DFT results

Crystal	Symmetry	Case	Functional	Maximum long-time d-shell magnetic moment in the paramagnetic phase [Bohr magnetons]	Highest instantaneous on-site magnetic moment of the d electrons [Bohr magnetons]
Ba6Ni5O15	R32, no. 155	+2% biaxial strain in the (10-10) plane	PBEsol+DMFT	1.934	1.958